Task: estimate the DFT-PBEsol result for triclinic ordered Mo0.75W0.25O3 (P1, #1) (-1.5% biaxial strain parallel to (001)).
Answer: mean atomic volume 13.2 Å^3/atom

Task: estimate the DFT-PBEsol result for cubic ZnRu2Mo (Fm-3m, #225) (at p = 10 GPa).
Answer: mean atomic volume 13.3 Å^3/atom

Q: What does DFT (LDA) give for RuRh (P-6m2)?
A: The mean atomic volume is 13.2 Å^3/atom.

Q: What does EAM (force field) give for tetragonal AlCu3 (I4/mmm, #139)?
A: The mean atomic volume is 12.2 Å^3/atom.

Task: estimate the vdW-DF-cx result for LaTiAu2Ga (I-4m2).
Answer: mean atomic volume 21.0 Å^3/atom

Q: What does PET-OMat-S (machine-learned potential) give for hexagonal Ti3Zr3Ge2Si (P-62m, #189)?
A: The mean atomic volume is 18.1 Å^3/atom.

Q: What does DFT-PBEsol give for BiSb3O8 (C2) (+1% biaxial strain in the (001) plane)?
A: The mean atomic volume is 13.0 Å^3/atom.

Q: What does vdW-DF2 give for tetragonal NiFe2Hf3 (P4/mmm, #123)?
A: The mean atomic volume is 16.5 Å^3/atom.